{"formula": "tetragonal AgCd2AlS4", "sg": "I-42m, #121", "xc": "r2SCAN+rVV10", "bulk modulus [GPa]": 67}